DFT results

* body-centered cubic elemental ruthenium: GFN1-xTB (tight binding) energy relative to the hcp structure 567.1 meV/atom